In the lab, Mg2Sn (Fm-3m) shows a formation enthalpy of -76.57 kJ/mol. Ni2In-type magnesium stannide was studied in PET-MAD-S 1.6 (machine-learned potential), where its formation energy per atom equals -0.03 eV per atom.